First-principles data

formula	symmetry	case	method	result
Ag4 S2 Se2 Ti1	P-42_1m, No. 113	-	DFT-HSE06	calculated energy gap 2.05 eV
Al2 Li1 Rh1	Fm-3m, No. 225	-	DFT-r2SCAN	N(E) within ~0.2 eV of EF 0.352 states/eV per atom; average band velocity magnitude at EF 8.628 10⁵ m/s; GH 65.88 GPa; VRH-averaged elastic modulus E 169.1 GPa; C11 172.4 GPa; C12 108.8 GPa
Fe2 Si2 Zr1	I4/mmm, No. 139	(001)-plane biaxial strain: +2.4%, cell clamped out of plane	DFT-r2SCAN	N(E) within ~0.2 eV of EF 0.591 states/eV per atom
ZrHfCN	R3m	-	DFT-PBEsol	mass density 10.19 g cm⁻³; mean distance to the closest neighbouring atom 2.281 angstrom; length of lattice vector a 3.240 angstrom; unit-cell edge length c 15.89 angstrom; average of the 6 shortest interatomic distances from the Zr site 2.308 angstrom
ordered GaP0.8As0.2	Imm2, No. 44	-	PET-OMat-S+D3(BJ) (machine-learned potential)	min. optical phonon freq. at Γ (imag. as negative) 70.28 cm⁻¹
SrHg2SnO5	P3m1	-	r²SCAN+D3(BJ)	V/N 13.7 A^3/atom
orthorhombic perovskite potassium niobate	-	[100] axis strained by +2%, remaining dimensions unchanged	PET-OMAD-S+D3(BJ) (machine-learned potential)	E_strain 5.480 meV atom⁻¹; uniaxial stress (+ tensile, − compressive) 6.904 GPa
ordered In0.5Ga0.5S0.25Se0.75	P3m1, No. 156	+1% biaxial strain parallel to (0001)	r²SCAN+D3(BJ)	length of lattice vector a 3.879 angstrom; unit-cell edge length c 16.27 angstrom; mass density 4.997 g cm⁻³; mean distance to the closest neighbouring atom 2.528 angstrom; shortest Ga nearest-neighbour distance 2.422 angstrom; longest Ga–X distance (X = first-shell neighbor) 2.493 angstrom